{"formula": "Ca5Hf4O13", "sg": "Cmc21, No. 36", "xc": "DFT-PBEsol", "remark": "not checked against measurements", "static dielectric constant ε0 (at 0 K)": 24.7}